- tetragonal TiNbCN in P4/mmm, on the lattice of HfNbCN: LDA (VWN) density of states within about 0.2 eV of the Fermi energy 0.439 states/eV per atom, Fermi-surface average of v_F 6.465 10⁵ m/s